Calculated properties

Crystal	Space group	Case	Method	Remark	Result
ordered Ba<sub>2</sub>CaSn<sub>0.5</sub>Ge<sub>0.5</sub>Te<sub>4</sub>	C2/m	-	PBE0-1/3	-	computed VBM–CBM gap 3.07 eV
Hg<sub>2</sub>BeTe<sub>3</sub>	P3m1	-	PET-OMat-S (machine-learned potential)	-	bulk modulus B 38 GPa
BiIn<sub>2</sub>O<sub>5</sub>	C2/c	O-site N (next to 2 Bi and 2 In), sublattice concentration 1/20	PBEsol	-	substitutional energy 3.32 eV
Zr<sub>3</sub>C	R-3m	-	HSE06	doubtful: it includes the strain energy of another functional's geometry	formation enthalpy -0.49 eV atom⁻¹
(010) Sc<sub>3</sub>PTe surface	P2<sub>1</sub>/m	t<sub>film</sub> = 3.9 Å	r²SCAN+SOC	-	work function 3.28 eV
Ba5CrN5	C2/m	As substituting for N (site 1 of 3), 1 in 20	r²SCAN50	doubtful	computed widest band gap in the vicinity of the Fermi level 1.966 eV
LuInI6	C2	-	PET-MAD-S 1.6+D3(BJ) (machine-learned potential)	without LO-TO splitting	maximum zone-center phonon frequency (no LO-TO splitting) 157 cm⁻¹
(10-10) AlRuZr surface	P-62m	t<sub>film</sub> = 21.0 Å	r²SCAN+SOC	-	work function 3.90 eV